Crystal	Symmetry	System	Theory	Remark	Ionization potential (IP) [eV]
Ga2SeS	P3m1, #156	2D slab, 2-layer slab	PBE+D3(BJ)	doubtful	5.95
Ge2SiC	P3m1	(11-20) surface, 3.5 Å film	r2SCAN	-	4.97
HfZrO4	I-4m2	(100) surface, 4.0 Å film	HSE06@PBE	-	8.32
ZrSnS4	P2/m	sheet, 2 layers	HSE06	-	7.22
HgZnSeTe (11-20)	P3m1, #156	film thickness 8.5 Å	r2SCAN	-	5.48
GaTe	-	2D slab	PBE+D3(BJ)	-	5.30
ZrO2	-	slab model of the (100) surface, approximately 9 Å thick	BLYP	-	4.95
P-Cu2WS4	-	2D slab, 1 monolayer	PBE+D3(BJ)	-	5.66